Simulation summary

1. NaBiSe2 (R3m): DFT-PBE directionally averaged hole effective mass (harmonic mean) 0.358 m_e
2. Cd2Mg3Se2Te3 (No. 8): DFT-r2SCAN (remark: doubtful) directionally averaged hole effective mass (harmonic mean) 0.423 m_e
3. InAl5PAs5 (Cm): DFT-r2SCAN (remark: doubtful) directionally averaged hole effective mass (harmonic mean) 0.287 m_e
4. InGa3Se2S2 (P3m1), +3% biaxial strain in the (0001) plane, other dimensions held: PBE+D3(BJ) directionally averaged hole effective mass (harmonic mean) 0.215 m_e, ΔE vs. the undeformed cell 14.16 meV per atom, average in-plane normal stress (+ tensile, − compressive) 3.031 GPa
5. neodymium oxide bromide (NdOBr) (No. 67), +1.5% uniaxial deformation along [100]: DFT-r2SCAN (remark: doubtful) directionally averaged hole effective mass (harmonic mean) 4.616 m_e
6. Br3Cl3Cs2Ge2 (No. 99): DFT-PBE directionally averaged hole effective mass (harmonic mean) 0.066 m_e
7. ordered Mg0.25Zn0.75O (No. 156), biaxial ε_∥ = -0.75%, (10-10) plane: DFT-PBE directionally averaged hole effective mass (harmonic mean) 0.808 m_e, ΔE vs. the undeformed cell 0.852 meV per atom, average in-plane normal stress (+ tensile, − compressive) -1.312 GPa
8. cubic double perovskite barium zinc tungstate, -2.4% uniaxial deformation along [110]: DFT-PBEsol (remark: doubtful) directionally averaged hole effective mass (harmonic mean) 0.759 m_e
9. Ta3NbO10 (Pm): DFT-PBE directionally averaged hole effective mass (harmonic mean) 2.075 m_e
10. AgBiCl2S (No. 63): DFT-r2SCAN directionally averaged hole effective mass (harmonic mean) 0.865 m_e
11. O5PbS2 (No. 14), biaxial ε_∥ = +2%, (001) plane: TPSS directionally averaged hole effective mass (harmonic mean) 1.680 m_e
12. lithium metaarsenate (LiAsO3) (No. 167): GLLB-SC (remark: doubtful) directionally averaged hole effective mass (harmonic mean) 1.821 m_e